{"compound": "Y2Mn3NiSi4", "space_group": "P-4m2", "method": "vdW-DF2", "calculated energy band gap [eV]": 0.00}
{"compound": "Pd3ZrGe3Si", "space_group": "#6", "system": "neutral silicon-on-germanium antisite defect (Si_{Ge}) (next to 4 Ge, 5 Pd and 1 Zr), 32-atom supercell, referenced to the pure elements", "method": "PET-MAD-S 1.6 (machine-learned potential)", "remark": "doubtful: it relaxed to a cell whose proportions differ from the given one's by over 8%", "energy of formation [eV]": -0.11}
{"compound": "chalcopyrite-type SnZnP2", "system": "copper-on-tin substitution (Cu_{Sn}), 1 out of 8", "method": "r²SCAN", "remark": "doubtful", "substitution energy E_sub [eV]": 1.97}
{"compound": "Zr4SeS3", "space_group": "#107", "method": "r²SCAN", "V/N [A^3/atom]": 18.7}
{"compound": "PdSr2O4", "space_group": "#55", "method": "HSE", "calculated largest eigenvalue gap in the neighborhood of the Fermi level [eV]": 2.148, "calculated gap between the highest occupied and lowest unoccupied levels [eV]": 2.148}
{"compound": "ZnCuPt2", "space_group": "#139", "method": "PET-MAD-S 1.6 (machine-learned potential)", "enthalpy of formation [eV atom⁻¹]": -0.44}
{"compound": "Pd8Pt4TiZr3", "space_group": "#139", "method": "HSE", "calculated energy band gap [eV]": 0.00}
{"compound": "ZnPbS2", "space_group": "#156", "system": "selenium-on-sulfur substitution (Se_{S}) (site 4 of 4), 1 out of 16", "method": "rVV10", "substitution energy E_sub [eV]": 0.14}
{"compound": "BaCaAu2", "space_group": "P4/mmm", "system": "(110) surface, 5.3 Å film", "method": "GGA-PBEsol", "work function φ [eV]": 2.42}
{"compound": "BaPtBiO6", "space_group": "P312", "system": "F substituting for O, 1 in 18", "method": "GGA-PBEsol", "N(E) within ~0.4 eV of EF [states/eV per atom]": 0.555}
{"compound": "Mg3Cd3Se4Te2", "space_group": "P1", "system": "neutral Cd vacancy (site 2 of 3), 24-atom cell, from the pure elements", "method": "PET-OMat-S (machine-learned potential)", "energy of formation [eV]": 3.28}
{"compound": "Cu2Au", "space_group": "#194", "method": "r²SCAN", "cell parameter a [Å]": 4.888, "cell parameter along the c axis [Å]": 7.792}